First-principles data

r²SCAN molecular dynamics run on α-quartz SiO2(10-10) with 7.6 vicinal silanols per nm², recoil ejection of OH from the surface, 1.31 nm² cell, 0 K, one simulation of a 7.778 eV kick along the outward normal to the whole OH unit, which is anchored by 1 O-Si bond and whose O sits 0.01 Å below the top atom finished: maximum pull-back force F_max(OH) = 4.73 eV/Å, OH displacement along the outward normal at peak force = 0.53 Å, polar emission angle of OH on clearing the surface = 30 °, E_trans,∥(OH) on clearing the surface = 0.21 eV, ro-vibrational KE of OH upon detachment from the surface = 0.01 eV, slab kinetic energy at the moment of OH escape = 0.27 eV